Simulation summary

Task: estimate the PBE result for Br₆Ca₂Hg (No. 162).
Answer: total magnetic moment per atom 0.0 μ_B/atom